DFT results

r2SCAN gives Ag1 Ir1 Mg2 (Fm-3m, no. 225) a states at the Fermi level of 0.33 per eV per atom.